Computed values

BaAg2SiSe2Te2 [No. 5] was studied in LDA (remark: doubtful: it includes the strain energy of another functional's geometry), where its formation energy equals -0.58 eV/atom. Within PET-MAD-S 1.6 (machine-learned potential), Li3Lu3Se5S [No. 8] is found to have a formation energy of -1.95 eV/atom. Within HSE06, Sc2Mn3ZnCd3 [No. 8] is found to have a formation energy of 0.56 eV/atom. SrLaCu2As2 [No. 164] was studied in PET-MAD-S 1.6 (machine-learned potential), where its formation energy equals -1.02 eV/atom. SrRu2O6 [No. 193] was studied in MACE-MPA-0 (machine-learned potential), where its formation energy equals -1.59 eV/atom. Within r2SCAN+rVV10, Sn4S2OSe3Te2 [No. 6] is found to have a formation energy of -0.44 eV/atom. Sc4CSn2 [I4/mmm] was studied in LDA (remark: doubtful: it includes the strain energy of another functional's geometry), where its formation energy equals -0.81 eV/atom. theta-Al2O3 [No. 12] was studied in r2SCAN, where its formation energy equals -3.35 eV/atom. Experiment gives Al2O3 (rhombohedral, R-3c) a formation enthalpy of -1675.7 kJ/mol (298 K). Pt2Fe3Si2 [No. 12] was studied in SevenNet-0 (machine-learned potential), where its formation energy equals -0.42 eV/atom. Cu2SnS3 [No. 36] was studied in PBEsol, where its formation energy equals -0.36 eV/atom. Measurements on Cu2SnS3 (phase not stated) find a formation enthalpy of -263.79 kJ/mol (298 K, from measured reaction enthalpy plus reference data). LaLuO3 [P63/mmc] was studied in SevenNet-l3i5 (machine-learned potential), where its formation energy equals -3.55 eV/atom. Within PBEsol, Mn4IrPt3Sn4 [P-43m] is found to have a formation energy of -0.19 eV/atom. Within r2SCAN-L, Ca3Ag2Al7 [No. 166] (remark: doubtful: it includes the strain energy of another functional's geometry) is found to have a formation energy of -0.33 eV/atom. CaRu2O6 [P-31m] was studied in LDA (remark: doubtful: it includes the strain energy of another functional's geometry), where its formation energy equals -1.86 eV/atom. Within r2SCAN+D3(BJ)-ATM, Ti6In2N [No. 164] is found to have a formation energy of -0.68 eV/atom. Within r2SCAN+SOC, HfNb5C4 [No. 12] is found to have a formation energy of -0.70 eV/atom.